{"compound": "trigonal dihafnium sulfide", "space_group": "P-3m1, trigonal", "system": "Zr(Hf) center, 1 of 18 replaced", "method": "HSE06", "density of states within about 0.4 eV of the Fermi level [states/eV per atom]": 0.246}
{"compound": "monoclinic Ti2V6C4As3P", "space_group": "Cm, monoclinic", "method": "HSE06", "remark": "doubtful: the average over energy may be far from the value at the Fermi level itself, and can even change the other way", "density of states within about 0.4 eV of the Fermi level [states/eV per atom]": 0.288}